DFT results

At the r2SCAN on HSE06 geometries level, Ga on Sn's site in rutile SnO2 (P42/mnm) (charge +1, spin 1, about C2v symmetry, nucleus: Sn with 6 O at 2.01 to 2.19 Å, 2.19 Å from the atom with the most spin, mean of 2 alike) (remark: the isotropic part lacks core polarization) shows an a_iso(¹¹⁹Sn) of 63.7 MHz and an axial component b of the tin-119 hyperfine tensor (A∥ = A_iso + 2b) of 2.39 MHz.